YCoGe2 (space group Cmcm); r²SCAN with spin–orbit coupling (remark: not checked against measurements); ballistic conductance per unit area across the (001) plane: 0.694 ×10¹⁵ S/m²; ballistic conductance per unit area across the (100) plane: 0.594 ×10¹⁵ S/m²; ballistic conductance per unit area across the (010) plane: 0.301 ×10¹⁵ S/m²; ballistic conductance per unit area across the (110) plane: 0.584 ×10¹⁵ S/m²; ballistic conductance per unit area across the (101) plane: 0.653 ×10¹⁵ S/m²; ballistic conductance per unit area across the (011) plane: 0.679 ×10¹⁵ S/m²
orthorhombic lutetium palladium germanide (LuPdGe) (space group Imm2, #44), at the r2SCAN equilibrium geometry, lattice constants ordered a < c < b; HSE06 hybrid DFT; ballistic conductance per unit area across the (001) plane: 0.220 ×10¹⁵ S/m²; ballistic conductance per unit area across the (100) plane: 0.387 ×10¹⁵ S/m²; ballistic conductance per unit area across the (010) plane: 0.198 ×10¹⁵ S/m²; ballistic conductance per unit area across the (110) plane: 0.381 ×10¹⁵ S/m²; ballistic conductance per unit area across the (101) plane: 0.353 ×10¹⁵ S/m²; ballistic conductance per unit area across the (011) plane: 0.219 ×10¹⁵ S/m²
hexagonal Mg-Pt compound Mg$_{3}$Pt (space group P6$_{3}$cm, #185), at the r2SCAN equilibrium geometry; LAK; ballistic conductance per unit area across the (0001) plane: 0.524 ×10¹⁵ S/m²; ballistic conductance per unit area across the (10$\bar{1}$0) plane: 0.494 ×10¹⁵ S/m²; ballistic conductance per unit area across the (11$\bar{2}$0) plane: 0.505 ×10¹⁵ S/m²; ballistic conductance per unit area across the (10$\bar{1}$1) plane: 0.535 ×10¹⁵ S/m²
orthorhombic lutetium palladium telluride (Lu$_{7}$Pd$_{2}$Te$_{2}$) (space group Imm2, #44), at the r2SCAN equilibrium geometry, lattice constants ordered a < c < b; HSE06 hybrid DFT; ballistic conductance per unit area across the (111) plane: 0.420 ×10¹⁵ S/m²